AgAlS2 (P-4m2)
functional: r2SCAN
mean electronic relative permittivity: 5.261
long-wavelength refractive index (mean over directions): 2.294
birefringence (extraordinary less ordinary index): 0.134
expt.: AgAlS2 (chalcopyrite, I-42d): refractive index 2.3

Al$_{3}$In$_{2}$As$_{5}$ (#160)
functional: PBEsol
remark: doubtful
mean electronic relative permittivity: 11.37
mean lattice thermal conductivity at 300 K: 17.48 W/(m K)
lattice thermal conductivity across the c axis at 300 K: 20.91 W/(m K)
lattice thermal conductivity along the c axis at 300 K: 10.63 W/(m K)
mean lattice thermal conductivity at 300 K with a single isotope of each element: 17.50 W/(m K)
long-wavelength refractive index (mean over directions): 3.371